We ran PBEsol ΔSCF on r2SCAN+rVV10 geometries on a surface Cu atom (bonded to 9 Cu, and to Sb of the adsorbate; level with the adsorbate-free surface's top heavy atom) beside reacted SbH3 (split into H2Sb (on Cu) and H (on Cu)) on clean Cu(111) (coverage 1.14 per nm²) (remark: its lab check passed, but had no case like this; other products may be lower) and found that its Cu 2p3/2 binding energy (referenced to the Fermi level, calibrated to one measured line) is 932.92 eV and its Cu 2p3/2 BE shift from the substrate signal is 0.11 eV.
We ran PBEsol on HSE06 geometries on an aluminum substitutional on silicon next to an yttrium substitutional on hafnium (Al_Si–Y_Hf) in zircon-type hafnium silicate (charge -1, spin 1/2, about Cs symmetry, nucleus: Al with 4 O at 1.70 to 1.79 Å, part of the defect, 1.79 Å from the atom with the most spin) and found that its ∫(ρ↑ − ρ↓) dV over the atom's Voronoi cell is -0.006 electrons.
We ran optB88-vdW//rev-vdW-DF2 on the reaction Rh(CH2CHCHCH2)(Cp)* → Rh(CH2CHCHCH2)* + (Cp)* on Rh(111) precovered with 7.6 CO per nm² (1.57 nm² cell) (remark: the same calculation in rev-vdW-DF2 missed its lab check on clean surfaces' barriers; the top lies below the separated reactants or products) and found that its saddle-point energy with respect to the gaseous reactant is -2.48 eV and its transition-state energy relative to that on the clean surface, both referenced to the gas phase is 0.34 eV.
When a Ga atom (bonded to 5 O; 3.85 Å from the defect) at an O vacancy holding one H (charge +1; as H on metal; the missing O was bonded to 2 Ga and 1 Zn; nearest metals Ga at 2.0 Å, Ga at 2.0 Å, Zn at 2.6 Å, Ga at 3.1 Å and Ga at 3.3 Å) in a-GaZnO (Ga:Zn = 5:1) is calculated with DFT-r2SCAN (remark: such values missed their lab check; a learned potential made the glass), the C_Q(⁷¹Ga) is -7.9 MHz and the η (EFG) is 0.20.
We ran r2SCAN ΔSCF on r2SCAN+rVV10 geometries on an Al atom (bonded to C and 2 Cl, and to O of the surface) of intact adsorbed AlMeCl2 on Ru(0001)-p(2×2)-O (θ = 1/4, hcp sites) (coverage 0.99 per nm²) (remark: not checked against measurements) and found that its core-level Al 2p3/2 binding-energy shift (relative to Al bonded to C and 2 Cl in gaseous AlMeCl2, after adding the adsorbate-free surface's work function) is -2.14 eV, its initial-state part of the Al 2p3/2 shift (relative to Al bonded to C and 2 Cl in gaseous AlMeCl2, after adding the adsorbate-free surface's work function) is 0.07 eV and its final-state (screening) part of the Al 2p3/2 shift (relative to Al bonded to C and 2 Cl in gaseous AlMeCl2, after adding the adsorbate-free surface's work function) is -2.21 eV.
We ran r2SCAN+rVV10 on the ligand transfer O* + BF3 → O-BF2* + F*, which hands F to a top Y atom (originally bonded to 5 O) on (111)-oriented bixbyite Y₂O₃ with a clean surface (1.94 nm² cell) and found that its transition-state Bader charge of the reacting Y atom is 2.22 e, its transition-state Bader charge of the reacting O atom is -1.61 e, its transition-state Bader charge of the reacting B atom is 2.47 e and its transition-state Bader charge of the reacting F atom is -0.83 e.
When the gas-phase dissociation SeH(hmds)⁻ → SeH + hmds⁻ (hmds: bis(trimethylsilyl)amido) is calculated with ωB97M-V//ωB97X-D3(BJ) (remark: not checked against measurements), the dissociation energy D_0 is 0.72 eV.
When a silver substitutional on indium (Ag_In) in bixbyite indium(III) oxide in No. 206 (charge -1, spin 1/2, on the In site with 6 O at a mean 2.19 Å, about C2 symmetry, nucleus: O with 1 Ag at 2.12 Å and 3 In at 2.15 to 2.20 Å, 2.12 Å from the atom with the most spin, mean of 2 alike) is calculated with PBEsol on HSE06 geometries (remark: the sign means little, as η is near 1), the e²qQ/h for ¹⁷O is -1.99 MHz.
When a boron substitutional on phosphorus (B_P) in cubic aluminum phosphide (neutral, 2 unpaired electrons, 1e20 defects/cm³, 300 K, relaxation-time approximation) is calculated with r2SCAN + T-matrix and Boltzmann transport (remark: this method missed its lab check; leaves out scattering by the defect's spin or reorientation; rough, as its electronic state depends on the k-points), the frequency below which phonons carry 50% of the heat is 3.5 THz and the phonon mean free path Λ corresponding to a normalized cumulative thermal conductivity of 50% is 61 nm.
We ran LAK on r2SCAN geometries on an O atom (bonded to 2 In and 2 Zn; 2.83 Å from the defect) at an O vacancy holding one H (charge -1; as H on metal; the missing O was bonded to 1 Ga and 2 Zn; nearest metals Zn at 1.6 Å, Ga at 1.7 Å, Zn at 2.1 Å, Zn at 3.2 Å and Ga at 3.3 Å) in amorphous phase of In-Ga-Zn-O with 1:1:2 cation stoichiometry (remark: such values missed their lab check; a learned potential made the glass; it may ionize in a larger cell; metals trap two of the electrons, and in HSE06 such forms are almost never as stable as charge +1) and found that its C_Q (e²qQ/h) of ¹⁷O is -3.12 MHz.
When a Si dangling bond back-bonded to three O atoms near the Si(001)/SiO₂ interface, model 2 (2.6 Å into the amorphous SiO2 from interface 1, total charge 0, reaction: Si-H + H2S → Si-SH + H2) is calculated with r2SCAN + harmonic transition-state theory (remark: one path at one site in one model; only H's modes are counted; no tunnelling; not checked against measurements), the factor by which the forward reaction is faster with hydrogen than with deuterium at 125 °C is 2.7, the factor by which the forward reaction is faster with hydrogen than with deuterium at 400 °C is 2.0, the kinetic isotope effect on the reverse rate constant, kH/kD, at 125 °C is 1.8 and the kinetic isotope effect on the reverse rate constant, kH/kD, at 400 °C is 1.9.
We ran DD-PBE0 on V_O in amorphous In-Ga-Zn-O (In:Ga:Zn = 3:2:1 at. ratio) (remark: a learned potential made the glass; not checked against measurements) and found that its σ[ε(+2/0)] over samples, each charge at its lowest-energy site is 0.21 eV.
We ran B3LYP-D4/C-PCM on the third transition state in the aqueous cleavage of the Si-H bond of SiF3-H by OH⁻ with N(CH3)4⁺ (3 further explicit waters, etchant at 1 mol/L, its parts already together, associative path; at this point: Si-H breaks and 3 H transfers) and found that its silicon–hydrogen separation along the bond to the leaving group is 1.631 Å and its modulus of the imaginary frequency ωi is 566 cm^-1.
When randomly distributed F_Ir substitutional defects in iridium in No. 225 (2.9 per 100 lattice sites) is calculated with DFT-PBEsol (remark: many defects may have changed form on relaxing; not fully relaxed), the typical nearest-neighbour F–F separation is 4.24 Å, the typical nearest-neighbor distance from F to Ir is 2.30 Å and the typical nearest-neighbour Ir–Ir separation is 2.69 Å.
We ran DFT-r2SCAN on an O atom (bonded to 2 Ga and 1 Zn; 3.30 Å from the defect) at interstitial H (charge +1; as a hydroxyl; nearest metals Ga at 2.3 Å, Zn at 2.4 Å, Ga at 2.5 Å, Ga at 2.5 Å and Zn at 2.6 Å) in a-GaZnO (Ga:Zn = 2:1) (remark: such values missed their lab check; a learned potential made the glass) and found that its C_Q (e²qQ/h) of ¹⁷O is 5.53 MHz and its η (EFG) is 0.37.
When the aqueous cleavage of the Mo-N bond of MoO2(OH)-NHMoO2OH (a cluster model of the oxidised surface of a nitride of Mo) by HF2⁻ (3 further explicit waters, etchant at 1 mol/L, an alternative to the lowest path found, a path on which the metal first binds the new group) is calculated with ωB97M-V/SMD//B3LYP-D4 (remark: this method missed its lab check; the metal has fewer neighbors than in many solids, so may react far more easily than its film; the metal may hold too few waters; ωB97M-V's barriers on metals are below measured ones; forms with a further bridge, which can be much lower, were left out), the Gibbs energy of activation at 25 °C taken as the largest increase from the reactants or any preceding minimum is 36.5 kJ/mol.